Compound & Case & Theory & Remark & Result \\
\hline
Ni(acac)2 adsorbed on Al/Ni-terminated NiAl(110) precovered with 1.2 acac per nm² & 1.64 nm² cell, acac: acetylacetonate & rev-vdW-DF2 & - & minimum bond length from adsorbed-species nickel to surface aluminum 2.39 Å; minimum bond length from adsorbed-species oxygen to surface nickel 2.06 Å \\
Ni(Me-amd)2 adsorbed on Al-terminated Ni2Al3(10-11) & Me-amd: N,N'-dimethylacetamidinate & rev-vdW-DF2 & some starts fell apart, so it may be short-lived & minimum bond length from adsorbed-species nickel to surface aluminum 2.31 Å; minimum bond length from adsorbed-species nitrogen to surface aluminum 2.01 Å; d_max(C-N) within the adsorbate 1.49 Å; intra-adsorbate C–C bond length 1.51 Å; d_max(Ni-N) within the adsorbate 2.18 Å \\